First-principles data

HSE06 predicts that intermetallic ScHf4Rh5 (101) [P4/mmm] (slab thickness = 12.6 Å) has a work function of 3.54 eV. r2SCAN gives a (010) slab of scandium titanium germanide ScTiGe4 (ca. 9 Å thick, in the ordered crystal's own setting, outermost Sc sites occupied by Y) (remark: doubtful) a work function of 4.07 eV. r2SCAN gives a (10-10) slab of hafnium manganese germanide Hf2Mn3Ge [P63/mmc] (slab thickness = 4.3 Å) (remark: doubtful: the cell isn't fully relaxed) a work function of 3.92 eV. PBEsol predicts that the (110) surface of Mg3Y2 [P4/mmm] (10.5 Å film) has a work function of 3.63 eV. HISS gives intermetallic W7Ag (010) [Cmmm] (slab thickness = 8.9 Å) a work function of 4.84 eV. r²SCAN+rVV10+SOC gives intermetallic Ti3MoAl2 (10-10) [P-3m1] (slab thickness = 11.6 Å) a work function of 4.05 eV. r²SCAN+SOC gives intermetallic Ir3Cu2 (10-11) [R-3m] (slab thickness = 4.6 Å) (remark: doubtful: the cells may differ in a second way, such as a distortion that only some of them made, so their differences needn't come from the stated change) a work function of 5.11 eV. PBEsol gives the (110) surface of TiTaIr2 [P4/mmm] (8.2 Å film) a work function of 4.60 eV. r2SCAN predicts that intermetallic RhGa4 (110) [P-421c] (slab thickness = 10.5 Å) has a work function of 4.54 eV. HSE06 predicts that intermetallic Ta4FeRh (101) [P4/mcc] (slab thickness = 5.9 Å) has a work function of 4.28 eV. mTASK gives the (010) surface of ZrSb [Cmcm] (15.6 Å film) a work function of 4.15 eV. PBEsol predicts that intermetallic Ca2ZnGa6 (110) [C2/m] (slab thickness = 20.1 Å) has a work function of 3.32 eV. LDA predicts that a (001) slab of intermetallic VMo (roughly 12 Å in thickness, a {100} face of the cubic parent, outermost molybdenum substituted with tungsten) has a work function of 4.50 eV. HSEsol gives the (10-10) surface of La3RuIn [P63/mmc] (19.5 Å film) a work function of 3.02 eV. MVS predicts that the (11-20) surface of Zr3TiAs4 [P3m1] (9.3 Å film) has a work function of 3.99 eV. PBEsol gives the (001) surface of Pd2Au3Sn2 [C2/m] (7.7 Å film) a work function of 4.51 eV.